Computed values

| Compound | Symmetry | Case | Method | Calculated band-gap energy [eV] | measured |
|---|---|---|---|---|---|
| monoclinic Al₂ZnP₂I₂ | C2, monoclinic | ordered C2 structure with 50% unlike-atom pairs | rVV10 | 1.1 | - |
| cubic perovskite AlYO₃ | Pm3̄m, cubic | - | r2SCAN meta-GGA | 3.4 | - |
| Sc2MgCdAl2O8 | Pm | - | HSE03 | 4.3 | - |
| Mg3ZnO4 | P4/mmm | at 5 GPa | HSE06 hybrid DFT | 4.7 | - |
| trigonal Al₃N₂P | P3m1, trigonal | - | LDA+SOC | 0.0 | - |
| GeSiO4 | C2 | -1.2% biaxial strain in the (001) plane | HSE06@PBE | 6.1 | - |
| tetragonal TiGeO₄ | P4̄2₁m, tetragonal | - | HSEsol | 3.1 | - |
| tetragonal MgGe₂O₃ | P4mm, tetragonal | - | HSE06@PBE | 1.8 | - |
| ZnS | P3m1 | - | DFT (PBE) | 2.0 | ZnS (cubic, F-43m): band gap 3.68 eV (298 K) |
| tetragonal TiHfPb₂O₆ | P4mm, tetragonal | - | PW91 | 2.4 | - |
| rhombohedral ScSbSe₂Te | R3m, rhombohedral | - | HSE03 | 1.3 | - |
| L1₁-ordered CuPt | - | biaxial ε∥ = +0.5%, (0001) plane | DFT-LDA | 0.0 | - |